Calculated properties

Task: estimate the rev-vdW-DF2 on r²SCAN+rVV10 geometries result for one Mo atom on free-standing pristine monolayer 1T-PtS2 (remark: the same calculation in r2SCAN+rVV10 missed its lab check).
Answer: adsorption energy at the most stable site, relative to the isolated atom (positive = bound) 4.89 eV and energy at the penetration transition state, referenced to the free atom -2.79 eV

Q: What does r²SCAN give for the peroxide state of self-trapped holes (charge +2) in amorphous In-Zn oxide with cation ratio In:Zn = 1:1 (charge +2, as a peroxide ion, with O bonded to Zn at 2.10 Å, In at 2.16 Å, In at 2.30 Å, and O bonded to Zn at 2.03 Å, Zn at 2.07 Å) (remark: a learned potential made the glass)?
A: The length of the O-O bond is 1.499 Å, the harmonic frequency of the defect's highest localized mode with the host clamped is 836 cm-1 and the mean Bader charge on those oxygen atoms is -0.71 e.

Q: What does PBEsol give for random substitution of silicon by carbon in cubic CoSi [#198] (12.0 per 100 lattice sites, or 24% of the Si sites) (remark: many defects may have changed form on relaxing; not fully relaxed)?
A: The mass density is 6.79 g/cc and the volumetric strain with respect to the ideal crystal with an equal number of sites (error bar of at least 0.5 percentage points) is -3.6 %.

Q: What does r²SCAN+rVV10 give for pseudomorphic Nb on Mg(0001)?
A: The lesser of the two principal misfit strains, relative to the layer's own bcc (110) (positive if stretched) is -3.5 %, the most tensile principal misfit strain, measured from its own bcc (110) (compression negative) is 18.1 % and the equi-biaxial in-plane strain referenced to volume-matched fcc (111) (positive = tensile) is 8.3 %.

Task: estimate the r²SCAN ΔSCF result for a Ga atom (neighbours O at 1.81, 1.84 and 1.92 Å; H at 1.64 Å; nearest metal Zn at 3.05 Å; 1.64 Å from the defect) at an O vacancy holding two H (charge 0; as two H on metals; the missing O was bonded to 1 In, 1 Ga and 2 Zn; nearest metals Ga at 1.9 Å, Zn at 2.2 Å, In at 2.4 Å, Zn at 2.5 Å and Ga at 3.5 Å) in a-InGaZnO4 (cooling rate 3 K/ps) (remark: not checked against measurements; a learned potential made the glass).
Answer: Ga 2p binding energy relative to the average for gallium in the defect-free film -0.04 eV

Task: estimate the optB88-vdW//rev-vdW-DF2 result for the reaction Ru(PhEt)(chd)* → Ru(PhEt)* + chd* on Ru(10-15) (PhEt: ethylbenzene, chd: 1,3-cyclohexadiene) (remark: this method puts whole depositions too far uphill; a bond is so stretched that an adsorbate may be little more than its pieces).
Answer: ΔE of reaction with adsorbates at infinite separation -0.84 eV

Task: estimate the rev-vdW-DF2 result for the reaction Al(C2H5)3* + TaCl5* → Al(C2H5)3Cl* + TaCl4* on the Al-terminated Al3Ta(110) surface (remark: this method missed its lab check; the program warned about an electronic state; close to its periodic image, so may depend on the cell's size; a lower path, on which other bonds change too, may exist; a much lower path may exist; no saddle was found on the path; further bonds break past the saddle).
Answer: energy barrier of the proposed pathway from the isolated adsorbed reactants 1.60 eV

Q: What does LAK + Boltzmann transport with a constant mean free path give for β-Sr2GeN2 (r2SCAN structure, axes a < b < c) (remark: not checked against measurements; its Fermi surface is small, so slight doping could change this greatly)?
A: The orbital MR (B ⊥ I, Bλ = 100 T nm, three-axis average) is 10 %, the orbital MR (B ⊥ I, Bλ = 1000 T nm, three-axis average) is 220 %, the orbital magnetoresistance with field parallel to current (average of three axes, B times mean free path = 100 T nm) is 6.1 % and the orbital magnetoresistance with field parallel to current (average of three axes, B times mean free path = 1000 T nm) is 41 %.

Task: estimate the r²SCAN-D4//ωB97X-D3(BJ) result for the gas-phase dissociative ionization e⁻ + IrF3Cl → IrF3 + Cl⁺ + 2 e⁻ (remark: not checked against measurements).
Answer: 0 K thermochemical threshold energy 16.38 eV

Task: estimate the r²SCAN-D4//ωB97X-D3(BJ) result for the gas-phase dissociative ionization e⁻ + Y(MeCp) → Y⁺ + MeCp + 2 e⁻ (remark: not checked against measurements; a ground state's spin is unsure).
Answer: 0 K thermochemical threshold energy 9.77 eV

Task: estimate the HSE06 on r²SCAN geometries result for an O atom (bonded to 2 In and 2 Zn at 1.90 to 2.27 Å) in amorphous multicomponent oxide with In, Ga and Zn cations in a mole ratio of 4:2:3 (defect-free, quenched sample 1) (remark: such values missed their lab check; a learned potential made the glass; the sign means little, as η is near 1).
Answer: ¹⁷O NMR quadrupolar coupling parameter C_Q -1.34 MHz

Task: estimate the optB88-vdW//rev-vdW-DF2 result for the elementary step AlH2Cl* + * → AlHCl* + H* on Al3Ti(110) with Al termination (remark: the same calculation in rev-vdW-DF2 missed its lab check).
Answer: activation barrier relative to the adsorbed reactant 0.43 eV and apparent activation barrier, referenced to the gas-phase reactant -1.41 eV